{"compound": "CuAu-ordered GaAlN2", "system": "neutral gallium vacancy (V_Ga), vs. pure elements, 32 atoms/cell", "method": "optB88-vdW", "remark": "doubtful: it includes the strain energy of another functional's geometry", "energy of formation [eV]": 7.04}
{"compound": "PbS", "space_group": "P6_3mc", "system": "neutral interstitial fluorine atom (F_i), 36-site supercell, μ_Pb at the Pb-rich limit", "method": "SCAN", "remark": "doubtful: it includes the strain energy of another functional's geometry", "energy of formation [eV]": -2.33}
{"compound": "Sn3ZnO4", "space_group": "P-1", "system": "neutral zinc-on-tin antisite defect (Zn_Sn) (site 2 of 3), vs. pure elements, 32 atoms/cell", "method": "r²SCAN+D3(BJ)-ATM", "energy of formation [eV]": 0.49}
{"compound": "hexagonal LuSi2", "system": "neutral silicon vacancy (V_Si), 36-site supercell, μ_Si at the Si-rich limit", "method": "r2SCAN", "remark": "doubtful: it includes the strain energy of another functional's geometry", "energy of formation [eV]": -0.52}